First-principles data

[r2SCAN+rVV10] bare Ru(0001), C atom (bonded to 3 H and N; one of 4 alike) of intact adsorbed SiMe2(NMe2)2, coverage 0.99 per nm²: shortest bond length C-H = 1.09 Å, longest bond length C-H = 1.10 Å, bond length C-N = 1.48 Å, height above the adsorbate-free surface's top heavy atom = 2.8 Å
[r2SCAN+rVV10] bare RuAl(110), C atom (bonded to 2 H, C and Al, and to Ru of the surface; C-C 1.53 Å, C-Al 2.01 Å, C-surface Ru 2.52 Å) of intact adsorbed AlEt3, coverage 1.00 per nm²: shortest bond length C-H = 1.10 Å, longest bond length C-H = 1.14 Å, height above the adsorbate-free surface's top heavy atom = 2.7 Å
[r2SCAN+rVV10] clean (111) surface of copper, C atom (bonded to 2 H, C and Al, and to Cu of the surface) of intact adsorbed AlEt3, coverage 1.14 per nm²: shortest bond length C-H = 1.10 Å, longest bond length C-H = 1.11 Å, bond length C-C = 1.53 Å, bond length C-Al = 2.18 Å, bond length C-Cu (to the surface) = 2.16 Å, height above the adsorbate-free surface's top heavy atom = 2.4 Å
[r2SCAN+rVV10] Mo(110) slab with a p(2×1) array of O adatoms in threefold-coordinated hollows (½ monolayer), C atom (in C9H17N2Zr; bonded to 3 H and N; one of 4 alike) of reacted ZrCp(NMe2)3 (split into C9H17N2Zr (on Mo and O) and C2H6N (on Mo)), coverage 0.89 per nm² (remark: other products may be lower): shortest bond length C-H = 1.09 Å, longest bond length C-H = 1.10 Å, bond length C-N = 1.46 Å, height above the adsorbate-free surface's top heavy atom = 2.3 Å
[r2SCAN+rVV10] amorphous InGaZnO4 with 6.9 OH per nm², C atom (bonded to 3 H and Zn; one of 2 alike) of intact adsorbed ZnMe2, coverage 0.86 per nm² (remark: one small patch, and a learned potential made the glass; the surface is metastable, as it has a lower form): shortest bond length C-H = 1.09 Å, longest bond length C-H = 1.10 Å, bond length C-Zn = 1.95 Å, height above the adsorbate-free surface's top heavy atom = 0.7 Å
[r2SCAN+rVV10] (101) surface of α-cristobalite SiO2 with a single-silanol density of 4.9 nm⁻², C atom (in a molecule with no bond to the surface; bonded to 2 H and 2 C; one of 2 alike) of intact adsorbed 3-hexyne, coverage 0.61 per nm²: shortest bond length C-H = 1.09 Å, longest bond length C-H = 1.10 Å, shortest bond length C-C = 1.46 Å, longest bond length C-C = 1.53 Å, height above the adsorbate-free surface's top heavy atom = 1.6 Å
[r2SCAN+rVV10] β-Si3N4(0001) with 6.0 NH2 and 6.0 NH per nm², C atom (in CH3AlCl; bonded to 3 H and Al) of the adsorbed product of the step N-H* + AlMe2Cl → N-AlMeCl* + CH4, coverage 0.67 per nm² (remark: the product may have lower forms): shortest bond length C-H = 1.09 Å, longest bond length C-H = 1.10 Å, bond length C-Al = 1.99 Å, height above the adsorbate-free surface's top heavy atom = 1.9 Å
[r2SCAN+rVV10] amorphous Al2O3 with 7.2 F per nm², C atom (bonded to 3 H and Ga, and to Al of the surface) of intact adsorbed GaMe3, coverage 0.90 per nm² (remark: one small patch, and a learned potential made the glass; the surface is metastable, as it has a lower form; at best metastable, as a reacted form is lower; a bond of the surface opens): shortest bond length C-H = 1.09 Å, longest bond length C-H = 1.10 Å, bond length C-Ga = 2.20 Å, bond length C-Al (to the surface) = 2.09 Å, height above the adsorbate-free surface's top heavy atom = 0.6 Å
[r2SCAN+rVV10] Si(100)-(2×1) with the dangling bond of every dimer atom saturated by one H, C atom (in C6H18N3Ti; bonded to 3 H and N; one of 6 alike) of the adsorbed product of the step Si-H* + Ti(NMe2)4 → Si-Ti(NMe2)3* + HNMe2, coverage 0.85 per nm² (remark: the product may have lower forms): shortest bond length C-H = 1.09 Å, longest bond length C-H = 1.10 Å, bond length C-N = 1.44 Å, height above the adsorbate-free surface's top heavy atom = 4.7 Å
[r2SCAN+rVV10] clean (110) surface of tungsten, C atom (in C8H8O2Ru; bonded to 2 H and 2 C; one of 2 alike) of reacted tricarbonyl(1,3-cyclohexadiene)ruthenium (split into C8H8O2Ru (on W) and CO (on W)), coverage 0.88 per nm² (remark: other products may be lower): shortest bond length C-H = 1.09 Å, longest bond length C-H = 1.10 Å, shortest bond length C-C = 1.51 Å, longest bond length C-C = 1.53 Å, height above the adsorbate-free surface's top heavy atom = 4.7 Å
[r2SCAN+rVV10] clean AlN(10-10) surface, C atom (bonded to 3 H and Ga, and to Al of the surface) of intact adsorbed GaMe3, coverage 1.08 per nm² (remark: partly dissociated, with a bond stretched by over 18%; at best metastable, as a reacted form is lower): shortest bond length C-H = 1.09 Å, longest bond length C-H = 1.10 Å, bond length C-Ga = 2.38 Å, bond length C-Al (to the surface) = 2.06 Å, height above the adsorbate-free surface's top heavy atom = 2.1 Å
[r2SCAN+rVV10] pristine monoclinic HfO2(001), C atom (in C3H9Si; bonded to 3 H and Si; one of 3 alike) of reacted SiMe3Cl (split into C3H9Si (on O) and Cl (on Hf)), coverage 0.95 per nm² (remark: the surface is metastable, as it has a lower form; other products may be lower): shortest bond length C-H = 1.09 Å, longest bond length C-H = 1.10 Å, bond length C-Si = 1.87 Å, height above the adsorbate-free surface's top heavy atom = 2.4 Å
[r2SCAN+rVV10] clean TiN(100) surface, C atom (in C2H6N; bonded to 3 H and N; one of 2 alike) of reacted Sn(NMe2)4 (split into C6H18N3Sn (on Ti) and C2H6N (on Ti)), coverage 0.86 per nm² (remark: other products may be lower): shortest bond length C-H = 1.09 Å, longest bond length C-H = 1.12 Å, bond length C-N = 1.44 Å, height above the adsorbate-free surface's top heavy atom = 2.7 Å
[r2SCAN+rVV10] clean (111) surface of iridium, C atom (bonded to 3 H and C; C-C 1.52 Å; 3.0 Å above the adsorbate-free surface's top heavy atom) of intact adsorbed AlEt3, coverage 0.98 per nm² (remark: partly dissociated, with a bond stretched by over 18%): shortest bond length C-H = 1.09 Å, longest bond length C-H = 1.10 Å
[r2SCAN+rVV10] gaseous tris(isopropylcyclopentadienyl)lanthanum (La(iPrCp)3), C atom (bonded to 3 H and C; the higher in binding energy of 2 such; one of 2 alike), isolated molecule: shortest bond length C-H = 1.09 Å, longest bond length C-H = 1.10 Å, bond length C-C = 1.53 Å